First-principles data

Within WC, a neutral Se vacancy (site 4 of 6) in BaB2SiSe6 (P1) (30-atom cell, from the pure elements) (remark: doubtful: it includes the strain energy of another functional's geometry) is found to have an energy of formation of 2.24 eV.
Neutral H_i in Hf3ZrRu4 (Pmmm) (32-atom supercell, referenced to the pure elements) was studied in PET-OMat-S (machine-learned potential), where its energy of formation equals 0.15 eV.
A neutral Te-on-Se antisite (next to 3 Cd and 1 Hg) in Cd2HgSe2Te (Cm) (36-atom cell, from the pure elements) was studied in LDA (remark: doubtful: it includes the strain energy of another functional's geometry), where its energy of formation equals 0.14 eV.
A neutral Ga vacancy in Ti2Ru3Ga (P4/mmm) (24-atom cell, from the pure elements) was studied in HSE06 (remark: doubtful: it includes the strain energy of another functional's geometry), where its energy of formation equals 4.43 eV.
Neutral V_Pd (site 1 of 3) in Zr3Pd5 (P4/mmm) (supercell of 32 atoms, under zirconium-rich conditions) was studied in MS1 (remark: doubtful: it includes the strain energy of another functional's geometry), where its energy of formation equals 1.31 eV.
A neutral Mg vacancy in BaMg2InGa (I4mm) (25-atom cell, from the pure elements) was studied in PBEsol, where its energy of formation equals 1.57 eV.
Within optPBE-vdW, neutral As_i in In2Al3PAs4 (I-4m2) (30-atom supercell, referenced to the pure elements) (remark: doubtful: it includes the strain energy of another functional's geometry) is found to have an energy of formation of 3.22 eV.
Within SevenNet-l3i5 (machine-learned potential), neutral V_W in Ti4WAl2C3 (R3m) (40-atom supercell, referenced to the pure elements) is found to have an energy of formation of 1.97 eV.
A neutral Se vacancy (next to 6 La) in CaLa3Se4 (Pm-3m) (32-atom cell, from the pure elements) was studied in PET-MAD-S 1.6 (machine-learned potential), where its energy of formation equals 4.98 eV.
Neutral V_Y (site 2 of 2) in Y8Si5As (I-4) (28-atom supercell, referenced to the pure elements) was studied in PET-OMAD-S (machine-learned potential), where its energy of formation equals 3.29 eV.
Within HSE06, neutral C_i in Zr4InSiC2 (P-6m2) (32-atom supercell, referenced to the pure elements) (remark: doubtful: it includes the strain energy of another functional's geometry) is found to have an energy of formation of 0.71 eV.
Neutral Al_Ru in LaRuPd2Al4 (R-3m) (32-atom supercell, referenced to the pure elements) was studied in r2SCAN, where its energy of formation equals 1.87 eV.
Neutral V_Cd (next to 4 Se) in Cd2HgSeTe2 (P3m1) (36-atom supercell, referenced to the pure elements) was studied in LDA (remark: doubtful: it includes the strain energy of another functional's geometry), where its energy of formation equals 3.24 eV.
A neutral W-on-Te antisite (site 3 of 3) in WMo3Se5Te3 (Pm) (24-atom cell, from the pure elements) was studied in r2SCAN (remark: doubtful: it includes the strain energy of another functional's geometry), where its energy of formation equals 5.04 eV.
A neutral Ca vacancy in Na3Ca3AlP4 (P63mc) (44-atom cell, from the pure elements) was studied in r2SCAN, where its energy of formation equals 4.65 eV.
Within MACE-MPA-0 (machine-learned potential), neutral V_Ga (site 3 of 5) in Ga5AlN4As2 (Cm) (36-atom supercell, referenced to the pure elements) is found to have an energy of formation of 2.38 eV.
Within HSE06+D3(BJ), a neutral Sn vacancy in MgSn2O3 (Pmmn) (24-atom cell, from the pure elements) (remark: doubtful: it includes the strain energy of another functional's geometry) is found to have an energy of formation of 2.41 eV.
A neutral Zr vacancy in HfZr2TiO8 (C2/m) (36-atom cell, from the pure elements) was studied in MACE-MPA-0+D3(BJ) (machine-learned potential), where its energy of formation equals 14.52 eV.
Within r2SCAN+rVV10, neutral V_Se (next to 2 Sn and 1 Ti) in TiSn2PtSe8 (P2/m) (24-atom supercell, referenced to the pure elements) is found to have an energy of formation of 1.25 eV.
Within HSE06, neutral V_Li in LiRhGa2 (Fm-3m) (64-atom supercell, referenced to the pure elements) (remark: doubtful: it includes the strain energy of another functional's geometry) is found to have an energy of formation of 0.74 eV.
Within r2SCAN, neutral V_Cu (9-fold site) in YCu2Zn (Pnma) (32-atom supercell, referenced to the pure elements) is found to have an energy of formation of 0.69 eV.
Neutral V_Ti (4-fold site) in Ti4N3 (Cmmm) (supercell of 28 atoms, under nitrogen-rich conditions) was studied in HSE06 (remark: doubtful: it includes the strain energy of another functional's geometry), where its energy of formation equals 0.04 eV.
Neutral Mn_Rh (site 1 of 2) in Ti2MnFeRh2Al2 (P-4m2) (32-atom supercell, referenced to the pure elements) was studied in MACE-MPA-0 (machine-learned potential), where its energy of formation equals 1.11 eV.
Neutral H_i in Nb14WZn (P4/mmm) (32-atom supercell, referenced to the pure elements) was studied in vdW-DF3-opt1 (remark: doubtful: it includes the strain energy of another functional's geometry), where its energy of formation equals -0.48 eV.
Neutral Zn_Ga in SrCa2Zn2Ga2 (R-3m) (28-atom supercell, referenced to the pure elements) was studied in r2SCAN, where its energy of formation equals 0.72 eV.
Neutral V_Mg in Mg2Rh (I4/mmm) (supercell of 27 atoms, under magnesium-rich conditions) was studied in TPSS (remark: doubtful: it includes the strain energy of another functional's geometry), where its energy of formation equals 2.34 eV.
Within SevenNet-0 (machine-learned potential), neutral Ga_In in InGa2AlP4 (I-4) (40-atom supercell, referenced to the pure elements) is found to have an energy of formation of -0.40 eV.
A neutral Ta vacancy in TaMo2Si6 (C222) (36-atom cell, from the pure elements) was studied in HSE06 (remark: doubtful: it includes the strain energy of another functional's geometry), where its energy of formation equals 3.54 eV.
Neutral Zr_Sn in Zr6RhSn (Pm-3) (32-atom supercell, referenced to the pure elements) was studied in SCAN+rVV10 (remark: doubtful: it includes the strain energy of another functional's geometry), where its energy of formation equals 2.22 eV.
Within r2SCAN, neutral V_N (site 2 of 3) in Ti6N5 (C2/m) (supercell of 33 atoms, under nitrogen-rich conditions) is found to have an energy of formation of 3.86 eV.
A neutral B interstitial in Ba6GaSb2 (P31m) (27-atom cell, from the pure elements) was studied in r2SCAN, where its energy of formation equals 0.68 eV.
Within vdW-DF, neutral Ir_i in Y4RuIr2 (R-3m) (28-atom supercell, referenced to the pure elements) (remark: doubtful: it includes the strain energy of another functional's geometry) is found to have an energy of formation of -1.15 eV.